* BiF5 (bismuth pentafluoride) in C2/c, #15: r2SCAN r²SCAN bandgap excluding SOC 2.82 eV